[PBEsol] NbVMoO8 (Cm) (remark: doubtful: the cell and its end members may not have kept one structure): alloy formation enthalpy from the Cm parent compounds V2MoO8 and Nb2MoO8 = 7.272 meV per atom